Task: estimate the PET-MAD-S 1.6 (machine-learned potential) result for Sn6SSeTe4 (Cm) (remark: without LO-TO splitting).
Answer: highest optical phonon frequency at Γ 178 1/cm

Q: What does SevenNet-l3i5 (machine-learned potential) give for Sr2RhZn (R3m) (remark: without LO-TO splitting)?
A: The highest optical phonon frequency at Γ is 206 1/cm.

Task: estimate the Stillinger-Weber (force field) result for sphalerite-type cadmium selenide (remark: without LO-TO splitting).
Answer: highest optical phonon frequency at Γ 260 1/cm
Experiment gives it a zone-centre TO phonon of 169 cm⁻¹ (zincblende, 300 K).

Task: estimate the SevenNet-0 (machine-learned potential) result for FePtAl2 (P4/mmm) (remark: without LO-TO splitting).
Answer: highest optical phonon frequency at Γ 366 1/cm

Q: What does PET-MAD-S 1.6 (machine-learned potential) give for V8Ag (I4/mmm) (remark: without LO-TO splitting)?
A: The highest optical phonon frequency at Γ is 292 1/cm.

Q: What does PET-OMat-S (machine-learned potential) give for Pd6HfGe4 (P-6m2) (remark: without LO-TO splitting)?
A: The highest optical phonon frequency at Γ is 259 1/cm.

Task: estimate the PBEsol result for BaPdSn2 (Cmcm) (remark: without LO-TO splitting).
Answer: highest optical phonon frequency at Γ 182 1/cm

Task: estimate the PET-OMat-S (machine-learned potential) result for CuAgSn (R-3m) (remark: without LO-TO splitting).
Answer: highest optical phonon frequency at Γ 187 1/cm